harmonic transition-state theory on rev-vdW-DF2 run on Si3H8(a) → SiH3SiH2SiH2(a) + H(a) on Si-terminated TaSi2(10-12) predosed to a coverage of 15.7 F atoms/nm², surface cell area 1.53 nm² (remark: this method missed its lab check on clean surfaces' barriers; the surface itself rearranges; the layer rearranges into a lower form than its reference; an adsorbed state may be short-lived; it may split as it lands; the layer has a lower arrangement that the search missed; counts from the reactant's rearranged layer; the search may have missed a lower arrangement of the layer; may include a further rebuilding of the surface) finished: log10 of the forward rate constant in s⁻¹ (200 °C) = 3.5, log10 of the forward rate constant in s⁻¹ (300 °C) = 5.0, log10 of the forward rate constant in s⁻¹ (400 °C) = 6.1
HSE06 run on Si2N2O [Cmc21], N on O's site next to O on N's site, in its lowest form at each charge (remark: not checked against measurements) finished: relaxation volume (charge +1, Fermi level at the valence band top) = -1.5 Å³, relaxation volume (charge +1, Fermi level at the conduction band bottom) = 7.8 Å³